Simulation summary

| crystal | system | functional | remark | reaction energy for chemisorption from the gas, with reaction at the surface (negative = exothermic) [eV] |
|---|---|---|---|---|
| Sn(NMe2)4 adsorbed on Si(100)-(2×1), with one OH and one H on each dimer, and every OH on the same side of the row | coverage 0.85 per nm², reacted: split into SnC6H19N3 (with H from the surface, on Si) and C2H6N (on Si), 1 Sn-N bond opened | HSE06-D3//r2SCAN+rVV10 | not checked against measurements; other products may be lower | -1.55 |
| Sn(NMe2)4 adsorbed on α-quartz SiO2(0001) with 9.7 geminal silanols per nm² | coverage 0.70 per nm², reacted: SnC8H26N4 (with H2 from the surface, on O) | HSE06-D3//r2SCAN+rVV10 | the same calculation in r2SCAN+rVV10 missed its lab check; other products may be lower | -1.76 |